Relaxed structures from a DFT study of In on Ga's site at the Ga core of the 90° Shockley partial in GaP (F-43m)

They can include metastable forms and reference structures, such as a clean host or a free molecule. Learned potentials proposed many of the starting structures, and made any amorphous part.

The defect in the dipole's cell (Ga287InP288, charge +2), relaxed in r2SCAN:
576
Lattice="18.8726 -18.9398 0.0166 21.1277 18.9398 -0.0294 0 0 15.4207" pbc="T T T"
P 19.642 -16.177 0.016
Ga 21.842 -15.373 0.021
P 15.072 -13.018 0.013
P 21.746 -13.013 0.012
Ga 17.303 -12.226 0.014
P 10.557 -9.866 0.022
P 17.276 -9.859 0.007
Ga 19.506 -9.074 0.005
P 26.157 -6.709 -0.001
Ga 28.375 -5.957 0.018
Ga 8.271 -5.885 0.017
P 28.439 -3.591 0.012
P 34.833 -3.646 -0.007
P 8.194 -3.513 0.02
Ga 3.658 -2.758 0.02
Ga 1.046 0.399 0.023
P 34.079 2.712 0.005
P 7.335 2.794 -0.003
Ga 22.582 3.568 -0.013
Ga 36.306 3.56 -0.008
P 16.058 5.949 -0.004
P 22.684 5.926 -0.006
P 29.431 5.862 0.034
Ga 18.278 6.719 -0.008
Ga 24.927 6.706 0.001
Ga 31.677 6.68 0.001
P 11.67 9.061 -0.009
P 18.292 9.07 0
P 24.958 9.072 -0.001
Ga 13.879 9.822 0.024
Ga 20.505 9.866 -0.007
Ga 27.195 9.863 0.011
P 20.464 12.226 -0.009
P 27.17 12.236 -0.003
Ga 16.05 12.947 -0.007
Ga 22.68 13.018 -0.01
P 22.57 15.378 -0.019
Ga 18.124 16.149 -0.02
P 3.299 -0.403 0.084
Ga 7.645 0.426 0.086
Ga 29.417 3.473 0.088
P 13.852 12.165 0.068
Ga 30.66 -2.891 0.223
P 31.263 -0.6 0.749
P 33.328 -0.6 1.643
P 11.765 -3.481 1.835
Ga 23.417 0.41 1.848
Ga 10.612 0.644 1.827
P 16.323 -16.173 1.938
Ga 18.539 -15.371 1.944
P 18.427 -13.014 1.938
P 25.035 -12.97 1.922
Ga 13.913 -12.262 1.941
Ga 20.642 -12.223 1.938
P 13.91 -9.875 1.935
P 20.612 -9.863 1.93
P 27.212 -9.835 1.922
Ga 16.154 -9.081 1.937
Ga 22.824 -9.067 1.931
Ga 29.436 -9.128 1.929
P 29.431 -6.797 1.934
P 16.198 -6.705 1.936
P 22.857 -6.709 1.924
P 9.443 -6.648 1.944
Ga 11.706 -5.871 1.892
Ga 18.445 -5.923 1.928
Ga 25.072 -5.932 1.923
P 18.574 -3.554 1.926
P 25.168 -3.572 1.916
Ga 33.751 -2.922 1.933
Ga 14.09 -2.763 1.888
Ga 20.825 -2.752 1.915
Ga 27.382 -2.82 1.933
P 27.71 -0.461 1.862
P 14.51 -0.401 1.933
P 21.15 -0.398 1.894
Ga 16.797 0.41 1.911
Ga 37.751 0.409 1.897
P 4.072 2.768 1.931
P 17.022 2.765 1.915
P 23.698 2.761 1.903
P 10.485 2.936 1.902
Ga 32.838 3.43 1.933
Ga 25.981 3.524 1.914
Ga 6.232 3.627 1.909
Ga 19.258 3.561 1.914
P 32.792 5.833 1.921
P 19.355 5.918 1.921
P 26.054 5.896 1.922
P 12.748 5.978 1.921
Ga 14.97 6.713 1.933
Ga 21.581 6.718 1.921
Ga 8.348 6.776 1.893
P 14.978 9.054 1.947
P 21.612 9.08 1.923
P 28.332 9.059 1.94
Ga 17.185 9.842 1.929
Ga 23.841 9.872 1.924
P 17.147 12.194 1.93
P 23.813 12.239 1.92
Ga 19.345 12.999 1.92
Ga 26.042 13.042 1.927
P 19.233 15.358 1.908
Ga 21.425 16.166 1.906
P 21.105 18.527 1.911
Ga 9.437 -9.046 1.955
Ga 31.627 -6.051 2.039
P 4.83 -3.529 1.954
Ga 7.06 -2.688 1.98
Ga 4.444 0.414 1.989
Ga 12.709 3.649 1.951
Ga 28.31 6.668 1.965
P 6.749 -0.324 2.11
P 30.491 2.654 2.066
P 31.587 -3.715 2.172
Ga 29.861 0.365 2.375
P 11.341 -0.411 3.737
Ga 26.605 0.386 3.74
Ga 34.298 0.385 3.716
P 12.817 -6.657 3.846
Ga 21.773 -5.918 3.849
P 28.33 -3.764 3.848
P 21.895 -3.556 3.841
Ga 17.47 -2.752 3.846
Ga 24.12 -2.764 3.838
Ga 10.717 -2.729 3.812
P 24.397 -0.407 3.809
P 36.593 -0.417 3.762
Ga 1.069 0.404 3.844
Ga 20.07 0.407 3.832
P 34.05 2.733 3.839
P 13.75 2.784 3.844
P 20.341 2.761 3.836
Ga 36.299 3.546 3.827
Ga 22.59 3.56 3.832
P 22.693 5.924 3.843
P 9.449 6.051 3.822
Ga 24.936 6.712 3.847
P 24.974 9.086 3.848
P 20.457 12.216 3.847
Ga 22.67 13.01 3.845
P 22.553 15.369 3.835
Ga 18.123 16.168 3.826
P 19.648 -16.176 3.869
Ga 21.848 -15.373 3.877
P 15.068 -13.031 3.863
P 21.741 -13.018 3.867
Ga 17.301 -12.235 3.863
Ga 23.939 -12.22 3.865
P 10.558 -9.877 3.876
P 17.278 -9.87 3.859
P 23.905 -9.87 3.858
Ga 12.795 -9.051 3.86
Ga 19.507 -9.08 3.857
Ga 26.108 -9.096 3.855
P 26.114 -6.76 3.854
P 19.549 -6.716 3.85
Ga 28.335 -6.084 3.861
Ga 15.08 -5.89 3.857
Ga 8.33 -5.799 3.88
P 34.84 -3.621 3.876
P 15.174 -3.508 3.858
P 8.339 -3.378 3.886
Ga 3.633 -2.765 3.87
P 3.302 -0.405 3.869
P 17.791 -0.396 3.868
Ga 13.535 0.439 3.907
P 27.075 2.715 3.867
P 7.263 2.901 3.865
Ga 15.969 3.564 3.854
Ga 9.424 3.737 3.872
P 16.044 5.915 3.857
P 29.425 5.854 3.919
Ga 18.261 6.701 3.85
Ga 31.678 6.667 3.857
Ga 11.667 6.757 3.854
P 11.665 9.087 3.853
P 18.284 9.055 3.853
Ga 13.885 9.81 3.883
Ga 20.496 9.857 3.851
Ga 27.215 9.891 3.86
P 13.868 12.143 3.923
P 27.214 12.282 3.851
Ga 16.049 12.962 3.864
Ga 29.402 3.466 3.984
Ga 30.446 -2.92 4.101
Ga 7.72 0.599 4.119
P 29.88 -0.613 4.644
Ga 9.915 0.596 5.275
P 27.804 -0.603 5.508
P 33.423 -0.467 5.693
Ga 23.384 0.42 5.747
Ga 37.725 0.398 5.701
P 10.512 2.843 5.719
P 21.114 18.537 5.735
P 16.3 -16.181 5.788
Ga 18.524 -15.382 5.794
P 18.417 -13.022 5.794
P 25.03 -12.97 5.807
Ga 13.949 -12.229 5.792
Ga 20.633 -12.231 5.794
P 13.93 -9.857 5.781
P 20.603 -9.87 5.788
P 27.213 -9.838 5.786
Ga 16.168 -9.069 5.783
Ga 22.814 -9.074 5.783
Ga 29.432 -9.111 5.802
Ga 9.439 -9.047 5.803
P 29.43 -6.776 5.808
P 16.209 -6.7 5.772
P 22.844 -6.719 5.78
P 9.447 -6.65 5.803
Ga 25.058 -5.953 5.78
Ga 11.706 -5.852 5.792
Ga 18.453 -5.919 5.774
P 4.797 -3.559 5.79
P 18.582 -3.556 5.762
P 25.133 -3.602 5.776
P 11.762 -3.455 5.803
Ga 27.344 -2.91 5.758
Ga 20.829 -2.753 5.766
Ga 33.734 -2.831 5.789
Ga 7.009 -2.706 5.798
Ga 14.084 -2.696 5.814
P 21.147 -0.399 5.754
Ga 4.285 0.403 5.829
Ga 16.702 0.407 5.815
P 4.053 2.769 5.796
P 17.032 2.758 5.776
P 23.679 2.769 5.768
Ga 32.921 3.537 5.806
Ga 6.221 3.624 5.814
Ga 12.712 3.606 5.776
Ga 19.261 3.553 5.767
Ga 25.947 3.55 5.768
P 12.749 5.95 5.766
P 19.358 5.914 5.774
P 26.043 5.915 5.782
P 32.842 5.903 5.783
Ga 14.964 6.706 5.79
Ga 21.583 6.709 5.771
Ga 28.296 6.693 5.82
Ga 8.352 6.765 5.768
P 14.979 9.049 5.807
P 21.611 9.071 5.775
P 28.328 9.074 5.794
Ga 17.187 9.833 5.781
Ga 23.838 9.859 5.776
P 17.154 12.183 5.781
P 23.802 12.223 5.771
Ga 19.346 13.007 5.772
Ga 26.027 13.019 5.774
P 19.232 15.369 5.759
Ga 21.427 16.174 5.761
Ga 31.636 -6.041 5.864
P 31.605 -3.701 5.948
P 6.479 -0.383 5.864
P 14.414 -0.339 5.915
P 30.685 2.7 5.926
Ga 31.286 0.407 6.231
P 9.758 -0.394 7.425
Ga 10.393 -2.695 7.633
P 24.546 -0.403 7.616
Ga 26.854 0.39 7.575
Ga 34.538 0.371 7.575
P 19.633 -16.178 7.726
Ga 21.831 -15.373 7.732
P 15.072 -13.019 7.725
P 21.741 -13.012 7.724
Ga 17.304 -12.226 7.724
Ga 23.931 -12.179 7.719
P 10.559 -9.868 7.733
P 17.277 -9.86 7.716
P 23.916 -9.831 7.713
Ga 12.805 -9.075 7.711
Ga 19.506 -9.073 7.715
Ga 26.127 -9.051 7.708
P 12.85 -6.699 7.688
P 19.545 -6.707 7.708
P 26.155 -6.702 7.711
Ga 28.374 -5.956 7.728
Ga 8.26 -5.895 7.73
Ga 15.104 -5.916 7.703
Ga 21.773 -5.913 7.707
P 15.235 -3.551 7.691
P 28.439 -3.59 7.723
P 34.834 -3.645 7.703
P 8.169 -3.532 7.729
P 21.897 -3.547 7.698
Ga 3.649 -2.76 7.729
Ga 17.505 -2.762 7.695
Ga 24.128 -2.749 7.696
P 17.862 -0.413 7.676
P 36.744 -0.422 7.665
Ga 1.038 0.398 7.727
Ga 20.087 0.409 7.673
P 27.111 2.735 7.671
P 34.08 2.711 7.716
P 7.325 2.783 7.712
P 20.344 2.762 7.695
P 13.826 2.898 7.699
Ga 9.48 3.644 7.665
Ga 16.017 3.623 7.7
Ga 22.585 3.567 7.696
Ga 36.307 3.559 7.703
P 22.685 5.925 7.703
P 29.43 5.861 7.744
P 9.456 5.982 7.674
P 16.079 5.959 7.711
Ga 11.666 6.729 7.692
Ga 18.286 6.73 7.704
Ga 24.926 6.703 7.71
Ga 31.677 6.679 7.712
P 11.667 9.061 7.7
P 18.298 9.079 7.71
P 24.955 9.068 7.709
Ga 13.877 9.821 7.735
Ga 20.508 9.87 7.703
Ga 27.191 9.857 7.722
P 20.464 12.229 7.701
P 27.161 12.226 7.707
Ga 16.05 12.948 7.703
Ga 22.678 13.017 7.7
P 22.564 15.377 7.691
Ga 18.126 16.15 7.691
P 3.284 -0.406 7.777
Ga 7.562 0.402 7.78
Ga 29.416 3.473 7.797
P 13.852 12.164 7.778
Ga 30.66 -2.891 7.933
Ga 13.403 0.6 7.895
P 31.263 -0.599 8.46
Ga 11.188 0.589 8.966
P 33.329 -0.6 9.354
P 11.783 -3.472 9.487
P 25.033 -12.972 9.629
P 13.911 -9.876 9.647
P 20.61 -9.862 9.642
P 27.212 -9.84 9.626
Ga 16.155 -9.081 9.645
Ga 22.822 -9.064 9.643
Ga 29.434 -9.126 9.636
P 29.43 -6.796 9.643
P 16.2 -6.707 9.64
P 22.855 -6.706 9.636
P 9.45 -6.644 9.649
Ga 11.713 -5.853 9.577
Ga 18.446 -5.922 9.636
Ga 25.07 -5.928 9.636
P 18.579 -3.555 9.631
P 25.165 -3.567 9.627
Ga 33.752 -2.921 9.643
Ga 27.38 -2.819 9.643
Ga 14.125 -2.709 9.591
Ga 20.827 -2.749 9.624
P 27.705 -0.46 9.572
P 14.68 -0.389 9.609
P 21.166 -0.396 9.592
Ga 16.868 0.406 9.614
Ga 23.425 0.411 9.554
Ga 37.758 0.409 9.612
P 4.061 2.765 9.639
P 10.559 2.822 9.556
P 17.056 2.766 9.62
P 23.701 2.763 9.614
Ga 32.838 3.43 9.644
Ga 25.982 3.525 9.625
Ga 6.223 3.623 9.609
Ga 19.271 3.566 9.625
Ga 12.713 3.685 9.595
P 32.792 5.833 9.632
P 19.367 5.923 9.63
P 26.055 5.897 9.633
P 12.765 6.007 9.631
Ga 14.982 6.729 9.636
Ga 21.587 6.721 9.631
Ga 8.352 6.767 9.585
P 21.615 9.081 9.633
P 28.334 9.061 9.649
Ga 17.191 9.851 9.639
Ga 23.841 9.871 9.635
P 17.15 12.202 9.641
P 23.809 12.236 9.631
Ga 19.348 13.004 9.631
Ga 26.036 13.035 9.637
P 19.236 15.362 9.62
Ga 21.428 16.169 9.619
P 21.116 18.53 9.629
P 16.323 -16.173 9.651
Ga 18.538 -15.372 9.657
P 18.426 -13.014 9.651
Ga 13.913 -12.262 9.654
Ga 20.64 -12.223 9.65
Ga 9.438 -9.041 9.664
Ga 31.627 -6.051 9.748
P 4.817 -3.54 9.664
Ga 7.046 -2.707 9.692
Ga 4.405 0.407 9.692
Ga 28.311 6.67 9.675
P 14.986 9.067 9.657
P 6.676 -0.355 9.795
P 30.49 2.654 9.776
P 31.587 -3.714 9.882
Ga 29.859 0.366 10.085
P 11.438 -0.44 11.122
Ga 34.299 0.386 11.427
P 12.814 -6.644 11.546
Ga 10.771 -2.699 11.462
P 24.394 -0.404 11.524
P 36.596 -0.416 11.475
Ga 13.587 0.412 11.491
Ga 20.125 0.409 11.548
Ga 26.603 0.387 11.453
P 34.05 2.734 11.55
P 13.759 2.78 11.505
Ga 36.299 3.548 11.54
Ga 15.968 3.564 11.534
Ga 22.599 3.564 11.546
Ga 9.46 3.697 11.474
P 9.456 6.026 11.501
Ga 11.665 6.766 11.546
P 22.556 15.371 11.549
Ga 18.125 16.17 11.538
P 19.649 -16.177 11.584
Ga 21.849 -15.376 11.588
P 15.068 -13.029 11.576
P 21.743 -13.02 11.578
Ga 17.3 -12.233 11.575
Ga 23.941 -12.221 11.571
P 10.559 -9.873 11.585
P 17.277 -9.868 11.57
P 23.905 -9.871 11.568
Ga 19.506 -9.078 11.569
Ga 26.11 -9.1 11.559
Ga 12.793 -9.04 11.568
P 26.114 -6.763 11.563
P 19.547 -6.714 11.562
Ga 28.335 -6.084 11.571
Ga 15.083 -5.897 11.561
Ga 21.771 -5.915 11.561
Ga 8.337 -5.785 11.581
P 28.329 -3.764 11.558
P 21.894 -3.553 11.553
P 34.841 -3.619 11.588
P 15.189 -3.524 11.553
P 8.365 -3.365 11.582
Ga 3.637 -2.766 11.584
Ga 17.484 -2.755 11.556
Ga 24.119 -2.761 11.551
P 3.318 -0.405 11.607
P 17.879 -0.406 11.561
Ga 1.079 0.403 11.57
P 27.075 2.716 11.578
P 20.355 2.766 11.55
P 7.274 2.892 11.553
P 16.053 5.918 11.56
P 22.698 5.928 11.555
P 29.426 5.856 11.629
Ga 18.267 6.705 11.554
Ga 24.94 6.715 11.558
Ga 31.678 6.67 11.568
P 11.663 9.095 11.563
P 18.289 9.059 11.562
P 24.977 9.089 11.559
Ga 13.886 9.814 11.59
Ga 20.5 9.86 11.56
Ga 27.219 9.896 11.569
P 13.869 12.147 11.634
P 20.459 12.219 11.558
P 27.22 12.287 11.559
Ga 16.05 12.965 11.574
Ga 22.673 13.011 11.556
Ga 29.402 3.467 11.695
Ga 30.445 -2.92 11.811
Ga 7.623 0.569 11.76
P 29.878 -0.612 12.354
In 9.983 0.586 12.842
P 27.803 -0.604 13.22
P 33.421 -0.467 13.402
Ga 37.727 0.399 13.415
P 10.529 2.971 13.418
Ga 12.724 3.648 13.396
Ga 8.362 6.753 13.45
P 16.302 -16.18 13.5
Ga 18.526 -15.382 13.508
P 18.418 -13.021 13.506
P 25.038 -12.974 13.512
Ga 13.946 -12.223 13.503
Ga 20.635 -12.231 13.505
P 20.604 -9.87 13.499
P 13.926 -9.849 13.491
P 27.217 -9.847 13.488
Ga 16.167 -9.069 13.495
Ga 22.816 -9.075 13.493
Ga 29.433 -9.111 13.511
Ga 9.44 -9.042 13.512
P 29.43 -6.776 13.519
P 16.207 -6.701 13.484
P 22.844 -6.719 13.49
P 9.449 -6.642 13.509
Ga 25.059 -5.956 13.49
Ga 18.452 -5.921 13.488
Ga 11.704 -5.838 13.494
P 4.812 -3.554 13.502
P 18.583 -3.557 13.479
P 25.133 -3.604 13.487
P 11.756 -3.434 13.503
Ga 27.343 -2.911 13.469
Ga 14.089 -2.761 13.507
Ga 20.832 -2.752 13.482
Ga 33.733 -2.831 13.5
Ga 7.035 -2.713 13.497
P 14.516 -0.405 13.475
P 21.157 -0.399 13.487
Ga 16.81 0.413 13.474
Ga 23.391 0.421 13.471
P 4.067 2.768 13.506
P 17.026 2.767 13.474
P 23.682 2.771 13.484
Ga 32.921 3.538 13.516
Ga 6.235 3.622 13.501
Ga 19.265 3.56 13.476
Ga 25.949 3.553 13.481
P 19.358 5.918 13.483
P 26.044 5.917 13.493
P 32.842 5.905 13.493
P 12.766 5.98 13.464
Ga 14.976 6.724 13.483
Ga 21.585 6.713 13.482
Ga 28.298 6.696 13.531
P 14.985 9.062 13.515
P 21.613 9.074 13.486
P 28.33 9.079 13.505
Ga 17.193 9.84 13.489
Ga 23.841 9.862 13.486
P 17.158 12.188 13.491
P 23.807 12.227 13.482
Ga 19.349 13.009 13.483
Ga 26.034 13.024 13.482
P 19.235 15.371 13.47
Ga 21.43 16.175 13.474
P 21.117 18.538 13.454
Ga 31.636 -6.04 13.574
P 6.529 -0.387 13.612
Ga 4.315 0.405 13.57
P 30.685 2.701 13.636
P 31.604 -3.701 13.659
Ga 31.284 0.407 13.941
P 10 -0.367 15.302
P 24.549 -0.405 15.336
Ga 26.857 0.39 15.289
Ga 34.535 0.371 15.283
Ga 23.938 -12.183 15.426
P 23.919 -9.835 15.422
Ga 12.801 -9.067 15.423
Ga 26.131 -9.06 15.414
P 12.839 -6.685 15.403
P 19.545 -6.708 15.42
Ga 15.1 -5.926 15.418
Ga 21.773 -5.915 15.419
P 15.229 -3.556 15.41
P 21.899 -3.549 15.412
Ga 17.503 -2.768 15.409
Ga 24.129 -2.751 15.408
Ga 10.438 -2.714 15.398
P 17.834 -0.413 15.407
P 36.739 -0.424 15.373
Ga 20.077 0.408 15.4
Ga 13.883 0.64 15.405
P 27.112 2.735 15.383
P 20.336 2.762 15.408
P 13.747 2.917 15.392
Ga 16.008 3.612 15.405
Ga 9.462 3.698 15.351
P 9.452 6.019 15.391
Ga 11.671 6.729 15.396
